Within r2SCAN, the oxygen-oxygen pair (O_i–O_i) in sapphire (Al2O3) (charge +2, C1 symmetry, atom: the defect's O with the longer distance to its nearest O, with 1 O and 2 Al as neighbours) is found to have a single-atom (Einstein) wavenumber (stiffest axis, with all other atoms held) of 832 cm-1, a single-atom (Einstein) wavenumber (middle axis, with all other atoms held) of 699 cm-1 and a single-atom (Einstein) wavenumber (softest axis, with all other atoms held) of 375 cm-1.

Within r2SCAN, the hydrogen-nitrogen pair (H_i–N_i) in wurtzite AlN (space group P63mc, #186) (charge +1, C1 symmetry, atom: the defect's N, with 1 H, 1 N and 2 Al as neighbours) is found to have a single-atom (Einstein) wavenumber (stiffest axis, with all other atoms held) of 996 cm-1, a single-atom (Einstein) wavenumber (middle axis, with all other atoms held) of 883 cm-1 and a single-atom (Einstein) wavenumber (softest axis, with all other atoms held) of 636 cm-1.

Within r2SCAN, the fluorine-sodium pair (F_O–Na_Zn) in wurtzite ZnO (space group P63mc, #186) (charge 0, Cs symmetry, atom: the defect's F, with 3 Zn and 1 Na as neighbours) is found to have a single-atom (Einstein) wavenumber (stiffest axis, with all other atoms held) of 293 cm-1, a single-atom (Einstein) wavenumber (middle axis, with all other atoms held) of 280 cm-1 and a single-atom (Einstein) wavenumber (softest axis, with all other atoms held) of 269 cm-1.

The carbon-fluorine pair (C_O–F_O) in ferroelectric orthorhombic HfO2 (charge +1, at a 3-fold site of O, C1 symmetry, atom: the defect's F, with 3 Hf and 2 O as neighbours) was studied in r2SCAN (remark: the structure may be metastable in r2SCAN), where its single-atom (Einstein) wavenumber (stiffest axis, with all other atoms held) equals 447 cm-1, its single-atom (Einstein) wavenumber (middle axis, with all other atoms held) equals 306 cm-1 and its single-atom (Einstein) wavenumber (softest axis, with all other atoms held) equals 240 cm-1.

S on C's site next to S on C's site in 4H-SiC (space group P63mc) (4H polytype, charge 0, Cs symmetry, atom: the defect's S, with 4 Si as neighbours) was studied in PBEsol at r²SCAN's lattice, where its single-atom (Einstein) wavenumber (stiffest axis, with all other atoms held) equals 401 cm-1.

Within r2SCAN, Si on Zr's site next to Sr on Zr's site in monoclinic ZrO2 (space group P21/c) (charge -2, C1 symmetry, atom: the defect's Si, with 4 O as neighbours) (remark: the structure may be metastable in r2SCAN) is found to have a single-atom (Einstein) wavenumber (stiffest axis, with all other atoms held) of 712 cm-1, a single-atom (Einstein) wavenumber (middle axis, with all other atoms held) of 641 cm-1 and a single-atom (Einstein) wavenumber (softest axis, with all other atoms held) of 546 cm-1.

Within r2SCAN, the aluminum-fluorine pair (Al_Sc–F_O) in C-type Sc2O3 (charge 0, C1 symmetry, atom: the defect's F, with 1 Al, 3 Sc and 2 O as neighbours) is found to have a single-atom (Einstein) wavenumber (stiffest axis, with all other atoms held) of 390 cm-1, a single-atom (Einstein) wavenumber (middle axis, with all other atoms held) of 293 cm-1 and a single-atom (Einstein) wavenumber (softest axis, with all other atoms held) of 245 cm-1.

The sulfur-selenium pair (S_Si–Se_Si) in c-Si (charge +2, C3v symmetry, atom: the defect's S, with 3 Si as neighbours) was studied in PBEsol at r²SCAN's lattice, where its single-atom (Einstein) wavenumber (stiffest axis, with all other atoms held, 64-site cell, one k-point) equals 304 cm-1.

Within r2SCAN, the aluminum-nitrogen pair (Al_Ge–N_Ge) in diamond-cubic Ge (at the measured lattice, charge -2, Cs symmetry, atom: the defect's Al, with 1 N and 3 Ge as neighbours) (remark: the cell may be too small) is found to have a single-atom (Einstein) wavenumber (stiffest axis, with all other atoms held) of 396 cm-1, a single-atom (Einstein) wavenumber (middle axis, with all other atoms held) of 291 cm-1 and a single-atom (Einstein) wavenumber (softest axis, with all other atoms held) of 271 cm-1.